First-principles data

α-cristobalite SiO2(101) with 4.9 single silanols per nm², reaction O-InMe2* + N2O → O-InMe(OMe)* + N2 (oxidant's insertion; following O-H* + InMe3 → O-InMe2* + CH4; the grafted In is bonded to one O and one OH of the surface), 1.63 nm² cell by RPBE//r2SCAN+rVV10 (remark: not checked against measurements) -> adsorption energy prior to reaction (negative values indicate binding) 0.15 eV, ΔE_rxn (separated reactants → separated products) -2.30 eV, ΔE (separated reactants → adsorbed products, before desorption) -2.26 eV, energy of desorption of the volatile reaction product -0.04 eV
adsorbate-free Ge(001)-(2×1), reaction Si2Cl6(g) → Si2Cl5* + Cl* (dissociative adsorption; the two halves go to facing atoms of two dimer rows) at whichever two nearby dimer atoms give the lowest path (bare Ge and bare Ge), surface cell area 2.56 nm² by rev-vdW-DF2//r2SCAN+rVV10 (remark: not checked against measurements) -> adsorption energy prior to reaction, negative for binding -0.59 eV, reaction energy from separated reactants to product -1.29 eV, reaction energy relative to the separated reactants, product at the best site found -1.69 eV
Si(110):H (1 H per top Si), etch step (*Si)(*SiH)2Si(OCH3) + HF(g) → (*Si)(*SiH)SiF(OCH3) + *SiH2 (HF breaking the Si-Si chain bond), 1.25 nm² supercell by rev-vdW-DF2//r2SCAN+rVV10 (remark: not checked against measurements) -> pre-reaction adsorption energy (negative = favorable) -0.32 eV, product energy relative to the separated reactants -0.15 eV